DFT results

[TASK] O vacancy near the interface of SiO2 on Si3N4 (model 2), 2.2 Å from interface 1 in a-SiO₂, coordinated by 2 Si (remark: one site in one model; shallow levels aren't counted): stable charge state q at EF = EV (amorphous Si₃N₄) = 0.00 e, equilibrium defect charge in the n-type limit, EF = EC of amorphous Si₃N₄ = -1 e